DFT results

NaZnIn3Bi4 (P-43m) by r²SCAN+rVV10 -> net magnetic moment 0.00 μB per atom
AgCu2PO4 (No. 129) by r²SCAN+rVV10 -> formation energy -1.25 eV per atom
V2Si (No. 139) by r2SCAN -> volume 12.9 Å³ per atom
Ti3V2N5 (No. 123), non-spin-polarized by r2SCAN -> volume 9.1 Å³ per atom
KAlBi (No. 57) by r2SCAN -> volume 34.2 Å³ per atom
ilmenite-type CaPbO3 (R-3) by r²SCAN+rVV10 -> shear modulus 48 GPa, Young's modulus 128 GPa
HfFeRh2 (No. 225) by r2SCAN -> density 12.03 g/cm³, energy above competing phases 127 meV/atom, cohesive energy 6.03 eV/atom, states at Fermi level 1.03 per eV per atom
ZnTiSb2O6 (No. 14) by r²SCAN+rVV10 -> volume 16.5 Å³ per atom
MgBe10C4N2 (No. 166) by r2SCAN -> bulk modulus 201 GPa
In6B (No. 194) by r2SCAN -> volume 24.1 Å³ per atom
Fe2Ga3Al5 (No. 7) by r2SCAN -> net magnetic moment 0.00 μB per atom
AlGeSiTe (No. 164) by r²SCAN+rVV10 -> density 4.08 g/cm³, energy above competing phases 30 meV/atom, cohesive energy 4.00 eV/atom
NbCr2C2 (P-3m1), (01-12) surface, no spin by PBEsol -> surface energy 2.59 J/m²
NbWCo2 (No. 147) by r2SCAN (remark: the magnetic order is undecided) -> net magnetic moment 0.91 μB per atom
K4Sr8Nb5V7O36 (No. 119) by r2SCAN -> largest atomic moment 1.19 μB, magnetisation 0.00 T, lead of parallel spins over the best other order -16 meV per magnetic atom
Lu2MoO6 (No. 15) by r2SCAN -> volume 12.2 Å³ per atom